DFT results

Sb2TeSe2 (Pnma, No. 62), temperature: 600, carriers: electrons, doping: 19 by r²SCAN's bands with HSE06's correction to the gap (with spin-orbit coupling) -> theoretical Eg^SOC 1.21 eV
CoSbS (Pbca), temperature: 900, carriers: electrons, doping: 19 by r²SCAN's bands with HSE06's correction to the gap (with spin-orbit coupling) -> theoretical Eg^SOC 1.32 eV; vs lab value: CoSbS (Pbca): band gap 0.69 eV (undoped, from high-temperature resistivity, Arrhenius fit of resistivity)
ilmenite-type zinc metagermanate, temperature: 300, bands: hse06, carriers: electrons, doping: 19 by derived from HSE06 and from r²SCAN's bands fitted to HSE06's (with spin-orbit coupling) -> theoretical Eg^SOC 4.42 eV
GeSi11C12 (P-4m2, No. 115) by DFT-HSE06 -> theoretical Eg^SOC 2.14 eV
AuSr2O3 (C2/m, No. 12), gap: HSE06, wavelength: 589, thickness: 500 by HSE06 (with r²SCAN's spin-orbit coupling added) -> theoretical Eg^SOC 2.24 eV, theoretical lowest direct gap minus fundamental gap (SOC included) 0.10 eV
Tc2LaNaK2O10 (P-4m2, No. 115) by r²SCANh -> theoretical Eg^SOC 2.54 eV, D_calc 3.88 g/cc, E_hull (compound itself excluded from the hull) 88 meV per atom
Ca4SbBr5 (C2/m, No. 12) by derived from HSE06 and from r²SCAN's bands fitted to HSE06's (with spin-orbit coupling) -> theoretical Eg^SOC 1.97 eV
Au3AsS3 (R3c, No. 161), temperature: 600, carriers: electrons, doping: 19 by r²SCAN's bands with HSE06's correction to the gap (with spin-orbit coupling) -> theoretical Eg^SOC 2.16 eV
Cs28HgZn7P14 (R-3) by DFT-HSE06 -> theoretical Eg^SOC 1.52 eV, D_calc 3.72 g/cc, E_hull (compound itself excluded from the hull) 8 meV per atom
mercuric sulfide (HgS) (Pnma, No. 62), temperature: 600, carriers: electrons, doping: 19 by r²SCAN's bands with HSE06's correction to the gap (with spin-orbit coupling) -> theoretical Eg^SOC 2.59 eV; vs lab value: HgS (trigonal): band gap 2.0 eV (approximate value)
Hf7PtBa4Ra4O24 (P-43m, No. 215) by DFT-HSE06 -> theoretical Eg^SOC 3.50 eV
CuSbTeSe (P3m1, No. 156) by DFT-HSE06 -> theoretical Eg^SOC 0.83 eV, E_hull (compound itself excluded from the hull) 37 meV per atom